PBEsol+DMFT run on monoclinic In₄CuO₇ in C2/m finished: largest local d moment surviving at long times in the paramagnet = 0.256 μ_B, max. instantaneous d moment = 0.835 μ_B, m*/m_band = 1.937
DFT-r2SCAN run on rhombohedral CsErO₂ in R3̄m, in the CsScO₂ lattice finished: largest atomic spin magnetic moment = 2.864 μ_B